Formula; Space group; Functional; Remark; Heat of formation [eV/atom]
monoclinic Ag₂CdGeS₂Te₂; C2, #5; r²SCAN; -; -0.3
monoclinic Cd₂Sn₂AsSb₃; C2, #5; r2SCAN+rVV10; -; -0.1
orthorhombic Hf₃MoIr₂; Cmmm, #65; RPA@r2SCAN; -; -0.8
cubic VRhGe; F-43m, #216; LAK; -; -0.4
monoclinic AuAgSb₄; P2/m, #10; HSE; -; 0.1
trigonal Ta₂W₇; P-3m1, #164; r²SCAN; -; -0.1
orthorhombic Y₂InGe; Amm2, #38; HSE; doubtful: it includes the strain energy of another functional's geometry; -0.8
tetragonal Au₂AgCu₂Sn; P-4m2, #115; LDA; doubtful: it includes the strain energy of another functional's geometry; 0.3
rhombohedral Rb₄KH₅; R-3m, #166; r2SCAN+D3(BJ); doubtful: it includes the strain energy of another functional's geometry; -0.3
hexagonal NaTlSe₂; P-6m2, #187; SCAN; -; -0.6
tetragonal TiNbGa₆; P4/mmm, #123; LDA; -; -0.4
orthorhombic Au₄InSn₃; Pmm2, #25; GGA-PBEsol; -; -0.2
tetragonal Ta₃HfV₂C₆; P4mm, #99; GGA-PBEsol; -; -0.6
triclinic Bi₂Sb₄O₈Te; P-1, #2; BEEF-vdW; -; -1.2
monoclinic InGaAl₄N₄P₂; Cm, #8; GGA-PBEsol; -; -0.5
trigonal HgCd₃Se₃Te; P3m1, #156; HSE; -; -0.6